DFT results

Crystal  Case  Method  Shortest bond from adsorbate C to surface W [Å]  Shortest bond from adsorbate O to surface W [Å]  Largest change in C-O bond length on adsorption [Å]
CO adsorbed on the clean W(110) surface  coverage 0.88 per nm², intact  r²SCAN+rVV10  1.99  2.20  0.132